{"formula": "Ca adatom on freestanding N-doped divacancy graphene with 4 N atoms substituted at the vacancy edge", "xc": "RPBE on r2SCAN+rVV10 geometries", "remark": "not checked against measurements; leaving the opening costs more", "barrier to pass through the sheet from where it lands [eV]": 2.03}
{"formula": "Ir-Ir contact between fcc (111) faces with interfacial B at 12.1 at/nm²", "case": "listed from the bottom up, close-packed rows parallel, the two leads twinned", "xc": "DFT-PBEsol", "remark": "the same calculation in r2SCAN missed its lab check; an idealized interface", "work of separation (at the weakest cut) [J/m²]": 4.89}
{"formula": "electron-induced dipolar dissociation of gaseous CF₃OH into CF₃⁺ and OH⁻", "case": "parent molecule: trifluoromethanol", "xc": "CCSD(T)//ωB97X-D3(BJ)", "remark": "not checked against measurements", "thermochemical threshold energy at 0 K [eV]": 12.13}
{"formula": "OH⁻ loss from MoO₂(OH)₂⁻ to form MoO₂(OH) in the gas phase", "xc": "ωB97M-V//ωB97X-D3(BJ)", "remark": "not checked against measurements", "dissociation energy at 0 K [eV]": 4.41}